Simulation summary

According to PBEsol+D3(BJ), BiCuCa (010) in Pnma (9.2 Å film) (remark: doubtful: it includes the strain energy of another functional's geometry) has a surface energy σ of 1.34 J/m^2. At the DFT (r2SCAN) level, Cd5Se2Te3 (100) in Imm2 (9.0 Å film) shows a conduction band minimum below the vacuum level of 3.91 eV. According to DFT (LDA), the neutral P vacancy (site 2 of 2) in Al3N2P in Cm (36-atom cell) has a calculated HOMO-LUMO gap of 0.000 eV. According to DFT-PBEsol, Hg substituting for Ga (site 2 of 6) in a sheet of Ga6Te5Se (1 in 18) (remark: doubtful) has a total magnetic moment per cell of 0.500 μ_B and a largest atomic spin magnetic moment of 0.051 μ_B. At the hybrid DFT (HSE06) level, Pb at the Ag position (next to 4 Ag, 5 Co and 3 Cu) in Cu3Ag2Co2 in Cm (1 in 10) (remark: doubtful: the cells may be in different spin or electronic states, so their differences needn't come from the stated change) shows a spin polarization near the Fermi level of -14.75 %, a total magnetic moment per cell of 19.16 μ_B and a largest atomic spin magnetic moment of 2.033 μ_B. According to DFT-PBEsol, Cu3Ag7 (110) in P4/mmm (4.0 Å film) has a workfunction of 4.59 eV. According to DFT-PBEsol, Pt at the Sn position in SnTi3 in Pm-3m (25% Pt) has an electronic density of states near the Fermi level (within about 0.4 eV) of 1.325 states/eV per atom. At the DFT (r2SCAN) level, a neutral P vacancy (4-fold site) in Ba3Cu4P4 in P-3m1 (33-atom cell, from the pure elements) shows a defect formation energy of 0.52 eV. According to DFT-PBEsol, L12 Al3Ti (111) (4.6 Å film) has a surface energy σ of 1.44 J/m^2. According to DFT (r2SCAN), C substituting for N (site 8 of 8) in Hf2Zr5TaN8 in P1 (1 in 16) has an electronic density of states near the Fermi level (within about 0.4 eV) of 0.260 states/eV per atom. At the DFT (r2SCAN) level, Al10Cu2Pt3Ag in Amm2 shows an average volume per atom of 14.9 Å³ per atom. At the hybrid DFT (HSE06) level, NbK3Se2Te2 (110) in Fmm2 (20.2 Å film) shows a mean NN distance of 2.797 angstrom, an extent of the slab's atomic coordinates along the surface normal of 19.34 angstrom and a shortest interatomic distance d_min of 2.353 angstrom.